ordered Sn$_{0.75}$Ge$_{0.25}$O$_{2}$ in R-3, no. 148; GGA-PBEsol; shear modulus (Hill average) 111.2 GPa; Young's modulus (Hill average) 285.6 GPa; elastic constant C11 386.2 GPa; elastic constant C12 161.0 GPa; elastic constant C13 119.5 GPa
ordered Ge$_{0.8}$Si$_{0.2}$ in R-3m, no. 166; r²SCAN; shear modulus (Hill average) 58.81 GPa; Young's modulus (Hill average) 140.5 GPa; elastic constant C11 162.9 GPa; elastic constant C12 38.36 GPa; elastic constant C13 28.99 GPa
ordered Cd$_{0.5}$Zn$_{0.5}$Se in R3m, no. 160; GGA-PBEsol; shear modulus (Hill average) 20.24 GPa; Young's modulus (Hill average) 54.29 GPa; elastic constant C11 86.52 GPa; elastic constant C12 41.31 GPa; elastic constant C13 39.06 GPa
Rh$_{3}$V in Pm-3m, no. 221; MACE-MPA-0 (machine-learned potential); shear modulus (Hill average) 147.1 GPa; Young's modulus (Hill average) 371.4 GPa; elastic constant C11 410.8 GPa; elastic constant C12 185.7 GPa; elastic constant C44 175.9 GPa; Poisson's ratio (Hill average) 0.263
B$_{2}$NP in R3m, no. 160; GGA-PBEsol; shear modulus (Hill average) 184.8 GPa; Young's modulus (Hill average) 434.1 GPa; elastic constant C11 438.5 GPa; elastic constant C12 98.83 GPa; elastic constant C13 82.05 GPa; elastic constant C33 614.4 GPa
Ba$_{2}$CaMoO$_{6}$ in I4/m, no. 87; GGA-PBE; shear modulus (Hill average) 33.00 GPa; Young's modulus (Hill average) 90.01 GPa; elastic constant C11 178.4 GPa; elastic constant C12 74.33 GPa; elastic constant C13 69.05 GPa
Mg2PI in R3m; PBE+D3(BJ); shear modulus (Hill average) 10.48 GPa; Young's modulus (Hill average) 28.04 GPa; elastic constant C11 65.35 GPa; elastic constant C12 35.59 GPa; elastic constant C13 10.63 GPa
ordered Ta$_{0.5}$Nb$_{0.5}$N in P-3m1, no. 164; MACE-MPA-0 (machine-learned potential); shear modulus (Hill average) 177.0 GPa; Young's modulus (Hill average) 453.0 GPa; elastic constant C11 635.4 GPa; elastic constant C12 241.0 GPa; elastic constant C13 207.8 GPa; elastic constant C33 518.4 GPa
ordered Cd$_{0.5}$Hg$_{0.5}$S$_{0.5}$Se$_{0.5}$ in P3m1, no. 156; vdW-DF-cx; shear modulus (Hill average) 12.42 GPa; Young's modulus (Hill average) 34.96 GPa; elastic constant C11 84.75 GPa; elastic constant C12 59.37 GPa; elastic constant C13 48.61 GPa; elastic constant C33 86.94 GPa
CHfNbSi in R3m, no. 160; PET-MAD-S 1.6 (machine-learned potential); shear modulus (Hill average) 81.37 GPa; Young's modulus (Hill average) 210.0 GPa; elastic constant C11 264.5 GPa; elastic constant C12 94.45 GPa; elastic constant C13 130.2 GPa; elastic constant C33 266.5 GPa
AlCScV in P-6m2, no. 187; PET-OMat-S (machine-learned potential); shear modulus (Hill average) 70.50 GPa; Young's modulus (Hill average) 174.5 GPa; elastic constant C11 202.1 GPa; elastic constant C12 67.05 GPa; elastic constant C13 63.61 GPa; elastic constant C33 204.7 GPa
AlGaInN$_{3}$ in Cm, no. 8; SevenNet-0 (machine-learned potential); shear modulus (Hill average) 78.27 GPa; Young's modulus (Hill average) 202.8 GPa
Co$_{2}$PdPt in Cmmm, no. 65; PET-OMat-S (machine-learned potential); shear modulus (Hill average) 88.32 GPa; Young's modulus (Hill average) 222.3 GPa; Poisson's ratio (Hill average) 0.259; longitudinal speed of sound in a polycrystal 4.563 km/s; transverse speed of sound in a polycrystal 2.603 km/s; elastic Debye temperature 363.0 K
BaO$_{6}$SnSrTi in Pmmm, no. 47; SevenNet-0 (machine-learned potential); shear modulus (Hill average) 89.79 GPa; Young's modulus (Hill average) 225.2 GPa
ordered ZnSi$_{0.5}$Ge$_{0.5}$Sb$_{2}$ in Pc, no. 7; MACE-MPA-0 (machine-learned potential); shear modulus (Hill average) 18.33 GPa; Young's modulus (Hill average) 48.87 GPa; Poisson's ratio (Hill average) 0.333; longitudinal speed of sound in a polycrystal 3.766 km/s; transverse speed of sound in a polycrystal 1.883 km/s; elastic Debye temperature 205.1 K
Ga$_{2}$GeMgN$_{4}$ in I-4, no. 82; PET-MAD-S 1.6 (machine-learned potential); shear modulus (Hill average) 104.7 GPa; Young's modulus (Hill average) 261.9 GPa; elastic constant C11 253.6 GPa; elastic constant C12 135.8 GPa; elastic constant C13 134.1 GPa; elastic constant C33 261.2 GPa
CoPdNi2Si8 in Cm; PET-OMat-S (machine-learned potential); shear modulus (Hill average) 36.25 GPa; Young's modulus (Hill average) 100.4 GPa; Poisson's ratio (Hill average) 0.385; longitudinal speed of sound in a polycrystal 6.171 km/s; transverse speed of sound in a polycrystal 2.669 km/s; elastic Debye temperature 374.3 K
silicon-XII; GGA-PBEsol (remark: doubtful); shear modulus (Hill average) 64.61 GPa; Young's modulus (Hill average) 155.1 GPa; Poisson's ratio (Hill average) 0.200; Vickers hardness (empirical estimate) 9.756 GPa; longitudinal speed of sound in a polycrystal 8.098 km/s; transverse speed of sound in a polycrystal 4.957 km/s [expt.: Si (Fd-3m): shear modulus 66.2 GPa, microindentation hardness 1150 kgf/mm², longitudinal speed of sound 9 km/s (293 K), transverse speed of sound 5.39 km/s (single crystal); Si (amorphous): Poisson's ratio 0.22 (298 K); Si (phase not stated): Young's modulus 165 GPa (melt-infiltrated phase in SiC/SiC composite matrix, nanoindentation)]
Co$_{2}$MoTi$_{3}$ in Fmm2, no. 42; EAM (force field) (remark: doubtful: it relaxed to a cell whose proportions differ from the given one's by over 8%); shear modulus (Hill average) 49.91 GPa; Young's modulus (Hill average) 134.8 GPa
ordered Si$_{0.5}$Ge$_{0.5}$OS in Cmmm, no. 65; MACE-MPA-0 (machine-learned potential); shear modulus (Hill average) 57.88 GPa; Young's modulus (Hill average) 143.7 GPa
C$_{2}$ErZr in R-3m, no. 166; SevenNet-0 (machine-learned potential); shear modulus (Hill average) 107.7 GPa; Young's modulus (Hill average) 270.2 GPa; elastic constant C11 325.0 GPa; elastic constant C12 105.2 GPa; elastic constant C13 118.8 GPa; elastic constant C33 315.7 GPa
ordered W$_{0.5}$Mo$_{0.5}$N in P-3m1, no. 164; PET-OMat-S (machine-learned potential); shear modulus (Hill average) 222.2 GPa; Young's modulus (Hill average) 550.3 GPa; elastic constant C11 569.0 GPa; elastic constant C12 225.7 GPa; elastic constant C13 211.5 GPa; elastic constant C33 736.8 GPa
InGaAl2O6 in Cm; SevenNet-0 (machine-learned potential); shear modulus (Hill average) 49.52 GPa; Young's modulus (Hill average) 133.5 GPa
AsScSeTe2 in R3m; PET-OMAD-S+D3(BJ) (machine-learned potential); shear modulus (Hill average) 35.10 GPa; Young's modulus (Hill average) 88.19 GPa; elastic constant C11 96.27 GPa; elastic constant C12 29.55 GPa; elastic constant C13 47.62 GPa; elastic constant C33 105.5 GPa
CoCr$_{2}$FeO$_{6}$ in R3, no. 146; SevenNet-0 (machine-learned potential); shear modulus (Hill average) 44.93 GPa; Young's modulus (Hill average) 121.7 GPa; elastic constant C11 223.9 GPa; elastic constant C12 124.5 GPa; elastic constant C13 95.90 GPa; elastic constant C33 184.7 GPa
Co$_{3}$Ge$_{2}$SiTi$_{3}$ in P-6, no. 174; MACE-MPA-0 (machine-learned potential); shear modulus (Hill average) 71.91 GPa; Young's modulus (Hill average) 190.5 GPa; elastic constant C11 252.2 GPa; elastic constant C12 123.6 GPa; elastic constant C13 157.3 GPa; elastic constant C33 249.7 GPa
ordered InP$_{0.5}$As$_{0.5}$ in P3m1, no. 156; GFN1-xTB (tight binding); shear modulus (Hill average) 19.05 GPa; Young's modulus (Hill average) 51.73 GPa; elastic constant C11 87.06 GPa; elastic constant C12 50.22 GPa; elastic constant C13 40.57 GPa; elastic constant C33 109.4 GPa
ScBi₂AlO₆ in R3, #146; MACE-MPA-0 (machine-learned potential) (remark: doubtful: it relaxed to a cell whose proportions differ from the given one's by over 8%); shear modulus (Hill average) 16.38 GPa; Young's modulus (Hill average) 40.08 GPa; elastic constant C11 128.2 GPa; elastic constant C12 41.61 GPa; elastic constant C13 3.93 GPa; elastic constant C33 8.10 GPa
CdInNiZn in P4mm, no. 99; MACE-MPA-0 (machine-learned potential); shear modulus (Hill average) 12.70 GPa; Young's modulus (Hill average) 36.07 GPa; elastic constant C11 77.07 GPa; elastic constant C12 74.68 GPa; elastic constant C13 70.79 GPa; elastic constant C33 98.79 GPa
PtSiZr in F-43m, no. 216, lattice parameters set to TiPtSi values; PET-OMat-S+D3(BJ) (machine-learned potential); shear modulus (Hill average) 83.35 GPa; Young's modulus (Hill average) 226.0 GPa; elastic constant C11 361.4 GPa; elastic constant C12 211.6 GPa; elastic constant C44 89.50 GPa; Poisson's ratio (Hill average) 0.356
iron palladium in R-3m, no. 166; EAM (force field); shear modulus (Hill average) 52.83 GPa; Young's modulus (Hill average) 143.8 GPa; elastic constant C11 269.5 GPa; elastic constant C12 135.7 GPa; elastic constant C13 113.6 GPa; elastic constant C33 282.2 GPa
Cr$_{3}$N$_{4}$Ti in Pm-3m, no. 221; PET-OMat-S (machine-learned potential); shear modulus (Hill average) 117.1 GPa; Young's modulus (Hill average) 304.2 GPa; elastic constant C11 515.3 GPa; elastic constant C12 121.5 GPa; elastic constant C44 81.52 GPa; Poisson's ratio (Hill average) 0.299